Calculated properties

At the rev-vdW-DF2//r2SCAN+rVV10 level, the removal of one surface atom as NO(g) on O-covered ZrN(100) at a coverage of 4.8 O atoms/nm², starting from the clean surface (0.84 nm² cell) (remark: not checked against measurements; a rebuilt layer, which a real surface needn't reach; an upper bound) shows a removal energy at the easiest site found, with any ligands taken from the surface of 10.47 eV.

At the ωB97X-D3(BJ) level, the encounter complex in the gas-phase protolytic reaction of PtCl₂(CO)₂ with H₂O₂ yielding Pt(OOH)Cl(CO)₂ and HCl (singlet) shows a d(Pt–Cl) for the bond broken by the reaction of 2.30 Å, a Pt-Cl Mayer bond order (bond broken by the reaction) of 0.74, a d(H–O) for the bond broken by the reaction of 0.98 Å, a H-O Mayer bond order (bond broken by the reaction) of 0.94, a platinum–oxygen distance for the bond that the reaction forms of 3.22 Å and a Pt-O Mayer bond order (bond formed by the reaction) of 0.04.

According to r2SCAN ΔSCF, Be on Ga's site in zinc-blende GaSb (F-43m) (charge -1, atom: Ga with 4 Sb at 2.65 to 2.67 Å, 4.3 Å from the defect) (remark: such values missed their lab check, which had only other elements; one k-point can split like atoms by about 0.3 eV) has a Ga 2p BE shift vs. pristine crystal of -0.22 eV, a Ga 2p BE shift due to initial-state effects, relative to the perfect lattice of -0.22 eV and a final-state term of the Ga 2p CLS (referenced to the defect-free bulk) of 0.00 eV.

At the r2SCAN+rVV10 level, the removal of one surface atom as H2O(g) on initially clean rutile GeO₂(110) with 2.8 adsorbed HBr molecules per nm² (1.07 nm² cell) (remark: not checked against measurements; an upper bound; sensitive to the slab's thickness) shows a removal energy at the easiest site found, with any ligands taken from the surface of 3.52 eV.

According to binary-encounter-Bethe (BEB) theory on G0W0 levels//ωB97X-D3(BJ), gaseous Sn(OtBu)3 (name: tris(tert-butoxo)tin) (remark: this method missed its lab check) has a peak electron-impact TICS of 44.9 Å².

At the DD-RSH-CAM level, a calcium-for-zinc substitution in ordered ZnSe₀.₂₅S₀.₇₅ (P4̄3m) (an ordered alloy) (remark: a charge may not be stable; a further charge may be stable) shows a max. stable charge state q of 2 e and a lowest stable net charge of 0.00 e.

At the r2SCAN on r2SCAN+rVV10 geometries level, an O atom (bonded to P, and to 2 Mo of the surface) of intact adsorbed BuPO3H2 on uncovered (110) face of molybdenum (coverage 0.65 per nm²) shows a ground-state QTAIM charge of O of -1.51 e, an atoms-in-molecules (AIM) charge on O with the core vacancy present and its charge counted of -0.92 e and an extra electrons in the adsorbate's Bader volumes with the core hole relative to the ground state (overestimate of charge transfer) of 0.41.

According to r2SCAN+rVV10, bare m-HfO₂(1̄11) with adsorbed PCl₃ (coverage 0.76 per nm², intact) (remark: not checked against measurements; at best metastable, as a reacted form is lower in r2SCAN+rVV10) has an Ead (negative values indicate attraction to the surface) of -1.12 eV.

According to PBEsol on r2SCAN geometries, an interstitial Pt solute atom in hydrogenated amorphous silicon carbonitride SiCN:H (39% H) (mean over cells' lowest sites) (remark: not checked against measurements; the glass is a bond-switching model; charge or spin leaves the guest in some cells; inside a band) has a charge-state transition level (+3/+2) referenced to the VBM of -1.20 eV.

According to r2SCAN+rVV10, a C atom (in C5H7O2; bonded to O and 2 C; one of 2 alike) of the adsorbed product of the step Cu(acac)2 → Cu(acac)* + acac* on uncovered (111) face of iridium (coverage 0.98 per nm²) (remark: the product may have lower forms) has a C-O bond distance of 1.25 Å, a smallest bonded C–C distance of 1.47 Å, a largest bonded C–C distance of 1.49 Å and a height above the topmost non-hydrogen atom of the adsorbate-free surface of 2.6 Å.

At the harmonic transition-state theory on r2SCAN+rVV10//rev-vdW-DF2 level, the surface step SiHCl₃* → SiCl₃* + H* on the Ni termination of δ-Ni₂Si(100) (cell axes b < a < c) covered beforehand with 5.7 CO per nm² (1.05 nm² cell) (remark: the same calculation in rev-vdW-DF2 missed its lab check on clean surfaces' barriers; the layer rearranges into a higher form than its reference, and a lower one may exist; may be too fast, as any rise to the separated fragments isn't counted) shows a log10 of the reactive uptake coefficient at 300 °C, excluding site blocking by the layer of 0.0.

According to DFT (PBEsol), wurtzite GaN with 25% Ca and 12.5% Nb on the cation sublattice (stress-free, one quasi-random Ga30Ca12Nb6N48 cell) (remark: not checked against measurements) has a static k value perpendicular to the c-axis at fixed strain of 13.22 and a static dielectric constant along c at fixed strain of 15.89.

At the r2SCAN+rVV10 level, a shorted capacitor of polar (Pca21) Hf0.5Zr0.5O2 (001) on Ti-ended TiN(111) and under RuAl(110) (8 cation planes thick, ordered alloy, rock-salt TiN and CsCl-type RuAl strained to fit the film, abrupt single-domain model, polarization counted from cubic fluorite) (remark: not checked against measurements) shows an interface-averaged electron Schottky barrier in the up-polarized state minus that in the down-polarized state of 0.49 eV, an energy difference between polarization states (up minus down) of -0.84 J/m2 and a top-electrode voltage at which both polarization states are equally stable (to first order) of 0.80 V.

At the ωB97M-V/SMD//B3LYP-D4 level, the third intermediate in the aqueous cleavage of the Si-O bond of SiF3-OAl(OH)2(H2O) (a cluster model of a silicate of Al) by HF with H3O⁺ (3 further explicit waters, etchant at 1 mol/L, its parts already together, associative path; at this point: adduct) shows a Wiberg bond order between the central Si and the leaving O of 0.47, an IAO partial charge of the central Si of 1.99 e and an IAO charge on the leaving O of -0.85 e.

At the ωB97M-V/SMD//B3LYP-D4 level, the INT2 structure on the aqueous-phase pathway for Si–Ge scission of SiH₂(GeH₃)-GeH₃ (a molecular model of SiGe) by the OH⁻ anion (6 further explicit waters, etchant at 1 mol/L, associative path; at this point: with the bond broken and a new group on the center) shows an IAO partial charge of the central Si of 0.88 e, an IAO charge on the leaving Ge of -0.34 e and a Si-O Wiberg bond order (new bond) of 0.74.

According to r2SCAN+rVV10, the reaction Al* + 3 F* + 3 NH3(g) → Al vacancy + Al(NH2)3(g) + 3 HF(g) at a top Al atom (originally bonded to 3 F and 3 O) on fluorinated α-Al2O3(0001), with 10.2 F per nm² (in a rebuilt form of the surface, 1.37 nm² cell) (remark: this method missed its lab check on which materials etch; the surface has many rebuilt forms, and lower ones may exist) has an overall reaction energy per atom removed of 7.86 eV.

According to DFT (PBEsol), tin cluster containing 2 atoms, supported on rhodium(111) (lowest flat-lying form) has a shortest intracluster Sn–Sn distance of 3.28 Å, a nearest-neighbour distance to surface Rh of 2.63 Å, a net Bader charge of the cluster of 1.00 e, a net spin magnetisation of the cluster by Hirshfeld partitioning of 0.0 Bohr magnetons and an energy to detach the cluster from the support with its shape held frozen (positive if bound) of 7.91 eV.

According to harmonic transition-state theory on r2SCAN+rVV10//rev-vdW-DF2, the reaction AlH(CH3)2* → Al(CH3)2* + H* on Al-terminated Al3Ti(110) precovered with 10.0 Cl per nm² (1.4 nm² cell) (remark: the same calculation in rev-vdW-DF2 missed its lab check on clean surfaces' barriers; the surface itself rearranges; an adsorbed state may be short-lived; the layer has a lower arrangement that the search missed; the barrier may be far too high, as the path may not begin at the reactant's lowest pose; the saddle has no imaginary mode on a rigid slab; may include a further rebuilding of the surface) has a base-10 logarithm of the forward reaction rate constant in s⁻¹ at 200 °C of 6.0, a base-10 logarithm of the forward reaction rate constant in s⁻¹ at 300 °C of 7.1 and a base-10 logarithm of the forward reaction rate constant in s⁻¹ at 400 °C of 7.8.

At the PBEsol + harmonic transition-state theory on rescaled r2SCAN geometries and vibrations level, S migration by the interstitial mechanism in Ti2N (P42/mnm) (at rest S takes a site of N and pushes that atom out, in the fastest direction, along [001]) (remark: not checked against measurements; the lowest interstitial has a host atom off its site, which may take a high barrier to reach; in the undisturbed crystal it would dissolve less, bind to vacancies more strongly and perhaps move faster; one saddle of the network is mostly a move of host atoms, with an assumed prefactor; reaching this path from the most stable site may cost more) shows a log₁₀ D (D in m²/s) at 100 °C of -15.5, a log₁₀ D (D in m²/s) at 400 °C of -11.8, a log₁₀ D (D in m²/s) at 800 °C of -10.1, an Arrhenius activation energy Ea of diffusion at 400 °C of 0.62 eV and a log₁₀ of the diffusivity prefactor in m²/s at 400 °C of -7.2.

According to hybrid DFT (HSE06), a scandium-for-gallium substitution neighboring a lithium-for-gallium substitution in GaN (charge -1, spin 1/2, about C1 symmetry, nucleus: Sc with 4 N at 1.99 to 2.11 Å, part of the defect, 4.65 Å from the atom with the most spin) (remark: transition-metal guests' couplings missed their lab check) has a scandium-45 isotropic hyperfine constant of 0.70 MHz and a ⁴⁵Sc dipolar hyperfine coupling constant T (A∥ = a_iso + 2T) of 0.63 MHz.

According to RPBE//r2SCAN+rVV10, the reaction AsH3(g) → AsH2* + H* (dissociative adsorption; AsH2 goes to the Al atom and H to the Sb atom) at two bonded surface atoms (bare Al and bare Sb) on clean AlSb(110) (1.61 nm² cell) (remark: r2SCAN+rVV10 missed its lab check on barriers; a higher saddle may lie on the way) has an activation barrier relative to the adsorbed state of 0.88 eV, an ETS − E(separated reactants) of 0.65 eV and a reverse activation barrier Ea(rev) of 0.51 eV.

According to r2SCAN on HSE06 geometries, a vacancy neighboring an aluminum substitutional in cubic diamond (C) (charge -2, spin 1/2, about C2h symmetry, nucleus: C with 4 C at 1.52 to 1.56 Å, 1.52 Å from the atom with the most spin, mean of 4 alike) has a net unpaired spin inside the atomic Voronoi polyhedron of 0.006 electrons.

At the DFT (r2SCAN) level, an O atom (bonded to 3 In; 3.43 Å from the defect) at an O vacancy (charge +2; the missing O was bonded to 3 In; nearest metals In at 2.2 Å, In at 2.3 Å, In at 2.4 Å, In at 3.1 Å and In at 3.2 Å) in In₂O₃ in the amorphous phase (remark: such values missed their lab check; a learned potential made the glass) shows a ¹⁷O NMR quadrupolar coupling parameter C_Q of 4.52 MHz and an electric field gradient asymmetry parameter of 0.49.

At the DFT (r2SCAN) level, an O atom (bonded to 1 In, 1 Ga and 2 Zn; 2.74 Å from the defect) at two interstitial H from a split H2 (charge 0; as one H on metal and a hydroxyl; the metals nearest to either H are Zn at 1.6 Å, Ga at 2.4 Å, Zn at 2.5 Å, Ga at 2.6 Å and Zn at 2.7 Å) in low-density amorphous InGaZnO₄ (5.53 g/cm³) (remark: such values missed their lab check; a learned potential made the glass) shows a ¹⁷O NMR quadrupolar coupling parameter C_Q of -3.21 MHz and an electric field gradient asymmetry parameter of 0.59.